Computed values

Compound & Symmetry & System & Method & Volume per atom [A^3/atom] \\
\hline
RbMg4P2As & P4/mmm & +1.2% uniaxial strain along [100] & LDA & 23.8 \\